When barium tin sulfide (BaSnS2) [#14] is calculated with r²SCAN, the hole mass (harmonic mean over directions) is 0.510 m_e. When MgHgZn2O4 [Cm] is calculated with GGA-PBEsol, the density is 6.652 g/cm³, the mean distance to the nearest neighbour is 2.002 Å, the lattice constant a is 12.25 Å, the lattice constant b is 3.315 Å, the lattice constant c is 5.751 Å and the β of the conventional cell is 116.3 °.